Computed values

| formula | space group | method | remark | result |
|---|---|---|---|---|
| La2OsO5 | I4/m, tetragonal | r²SCAN | - | net magnetic moment μ 0.00 μB/atom |
| SmCoAsO | P4/nmm, tetragonal | r²SCAN | - | intraband plasma frequency 3.42 eV; rms electron group velocity at EF 5.53 ×10⁵ m/s; ρ·λ 23.3 ×10⁻¹⁶ Ω m²; smallest principal plasma frequency 0.54 eV; maximum plasma frequency 4.17 eV; resistivity scaling figure of merit ρλ for the best axis 15.7 ×10⁻¹⁶ Ω m² |
| K2DyHoSe4 | P2/m, monoclinic | r2SCAN+rVV10 | 4f levels left out | calculated direct gap Eg^dir 2.24 eV |
| CuAl | P4/nmm | r²SCAN | - | orbital-resolved DOS at EF for Cu 3d (eV⁻¹ per Cu atom) 0.074; orbital-resolved DOS at EF for Al 3p (eV⁻¹ per Al atom) 0.20 |